HSEsol run on Tl2Al2P2SbAs (space group Pm), 2 + 2 superlattice finished: computed band gap = 0.00 eV
SevenNet-l3i5 (machine-learned potential) run on Ba2SnPbO6 (space group P4/mmm), 1 + 1 superlattice finished: volume per atom = 15.6 Å^3/atom